## Si(110), with one H on each top Si atom versus amorphous SiO2 with 4.1 OH per nm², initial uptake of SiCl4 with no inhibitor, partial pressure of the precursor: 10 Pa
transition-state theory on optB88-vdW//r²SCAN+rVV10 (no better than guessing on published processes) results
remark: r2SCAN+rVV10 missed its lab check on sticking probabilities; first steps on ideal surfaces, not a film's selectivity; one patch of a glass that a learned potential made; the limits are for a further step that takes 1 s or no time; the reference surface relaxed to a lower form; the slab has a lower form; this approach missed its lab check on selectivity
lower limit of log10 of the uptake rate on H-terminated Si(110) over that on SiO2 (400 °C): -12.8
lower limit of log10 of the uptake rate on H-terminated Si(110) over that on SiO2 (500 °C): -11.0
lower limit of log10 of the uptake rate on H-terminated Si(110) over that on SiO2 (600 °C): -9.6
upper limit of log10 of the uptake rate on H-terminated Si(110) over that on SiO2 (400 °C): -6.8
upper limit of log10 of the uptake rate on H-terminated Si(110) over that on SiO2 (500 °C): -5.8
upper limit of log10 of the uptake rate on H-terminated Si(110) over that on SiO2 (600 °C): -5.0